DFT results

At the r2SCAN on HSE06 geometries level, the N_O–Cu_i center in alpha-Al2O3 (charge +1, spin 1/2, about C1 symmetry, nucleus: Al with 5 O at 1.87 to 1.98 Å and 1 N at 1.99 Å, 3.6 Å from the atom with the most spin) shows a ²⁷Al quadrupolar coupling constant of -4.41 MHz and a Voronoi spin population of the atom of 0.009 electrons. According to r2SCAN on HSE06 geometries, Zn on Al's site next to Zn on Al's site in wurtzite AlN (space group P63mc) (charge 0, spin 1, about Cs symmetry, nucleus: Al with 4 N at 1.87 to 1.90 Å, 2.91 Å from the atom with the most spin) (remark: sensitive to the k-mesh) has a ²⁷Al quadrupolar coupling constant of 4.01 MHz and a Voronoi spin population of the atom of -0.004 electrons. According to PBEsol on HSE06 geometries, the Al_Si–C_Si center in 3C-SiC (3C polytype, charge 0, spin 1/2, about Cs symmetry, nucleus: Al with 4 C at 1.95 to 2.19 Å, part of the defect, 2.19 Å from the atom with the most spin) has a ²⁷Al quadrupolar coupling constant of 13.7 MHz and a Voronoi spin population of the atom of 0.041 electrons. According to r2SCAN on HSE06 geometries, Al on Hf's site next to W on Hf's site in HfZrO4 (space group Pc) (polar orthorhombic phase, Hf and Zr in alternate (001) planes, charge -2, spin 3/2, about C1 symmetry, nucleus: Al with 6 O at 1.87 to 2.12 Å, part of the defect, 3.71 Å from the atom with the most spin) has a ²⁷Al quadrupolar coupling constant of -6.96 MHz and a Voronoi spin population of the atom of 0.002 electrons. According to PBEsol on HSE06 geometries, the Al_Si–Ga_Si center in α-quartz SiO2 (space group P3_221) (charge -1, spin 1/2, about C1 symmetry, nucleus: Al with 4 O at 1.70 to 1.82 Å, part of the defect, 1.82 Å from the atom with the most spin) has a ²⁷Al quadrupolar coupling constant of 10.2 MHz and a Voronoi spin population of the atom of -0.008 electrons. According to HSE06, the Al_Si–Ti_Hf center in zircon-type HfSiO4 (charge +2, spin 3/2, about C1 symmetry, nucleus: Al with 4 O at 1.69 to 1.81 Å, part of the defect, 1.81 Å from the atom with the most spin) has a ²⁷Al quadrupolar coupling constant of -14.8 MHz, an asymmetry parameter η of 0.64, a Voronoi spin population of the atom of -0.006 electrons, a s-orbital spin population in the atom's PAW sphere of -0.005 electrons, a net p-electron spin within the atom's projector augmented-wave sphere of -0.009 electrons and a d-projected spin magnetization within the atom's PAW sphere of 0.002 electrons. According to DD-PBE0 on HSE06 geometries, Al on Ti's site next to Y on Ti's site in anatase TiO2 (space group I41/amd) (charge -1, spin 1/2, about Cs symmetry, nucleus: Al with 6 O at 1.85 to 2.03 Å, part of the defect, 2.03 Å from the atom with the most spin) (remark: this charge is never the stable one) has a ²⁷Al quadrupolar coupling constant of -4.93 MHz and a Voronoi spin population of the atom of -0.006 electrons.